Simulation summary

[r2SCAN meta-GGA] AlInP2 in P-4m2, No. 115, +1.5% biaxial strain parallel to (100): strain energy per atom = 5.084 meV/atom, mean in-plane stress σ∥ (positive = tensile) = 2.331 GPa